When CrNbH₇ (C2/c) is calculated with a test of r²SCAN's magnetic order (no splitting calculated), the HSE06-calculated average altermagnetic (AM) splitting of opposite-spin bands is 0.000 eV.